## ordered Sn$_{0.5}$Ge$_{0.5}$O$_2$(001) slab (No. 12), 22.3 Å film
HSE12 results
calculated band gap: 4.59 eV

## SrCa$_2$Te$_3$ (No. 71)
HSE06 hybrid DFT results
calculated band gap: 2.37 eV